[DFT-r2SCAN] CaCdC2N4 (R-3m), 2 + 2 superlattice: volume = 13.9 Å3/atom
[DFT-HSE06] BaSrZn2In2 (#164): volume = 29.4 Å3/atom